Crystal  Space group  Case  Theory  Remark  Result
Zn4Al  -  film with its surfaces parallel to the (10-11) planes, parent-cubic {733} orientation, thickness of about 10 Å, with replacement of the outermost zinc by silver  DFT (PBEsol)  -  workfunction 4.34 eV
monoclinic YSc4AlN6 (100)  C2/m, #12  film 14.2 angstroms in thickness  DFT (PBEsol)  doubtful: the cell's symmetry or starting geometry may have kept it from a lower structure  γ_surf 2.83 J/m^2
tetragonal FePd3  I4/mmm, #139  neutral Fe on the Pd site (site 3 of 3), Pd-rich case, periodic cell with 32 atoms  MACE-MPA-0 (machine-learned potential)  -  E_f 0.53 eV
orthorhombic BaLaSi2 (100)  Cmcm, #63  film 11.4 angstroms in thickness  r2SCAN meta-GGA  -  mean NN distance 2.830 Å; slab thickness d between the centres of the outermost atoms 10.04 Å; shortest interatomic distance 2.359 Å
hexagonal strontia (10-11)  P63/mmc, #194  film 9.0 angstroms in thickness  r²SCAN+SOC  -  E_vac − E_VBM 4.57 eV
monoclinic TeOSe  P21/m, #11  P dopant on a Se site, 1-in-8 replacement  DFT (PBEsol)  -  net spin magnetic moment per cell 1 Bohr magnetons; largest atomic spin magnetic moment 0.686 Bohr magnetons
rhombohedral NaAg2SbBr6  R3, #146  neutral interstitial Ag, 30 atoms/cell  r²SCAN+D3(BJ)  -  net spin magnetic moment per cell 1 Bohr magnetons; largest atomic spin magnetic moment 0.237 Bohr magnetons
tetragonal Cs2MgI4  I4/mmm, #139  -  r2SCAN meta-GGA  -  electron effective mass 0.47 mₑ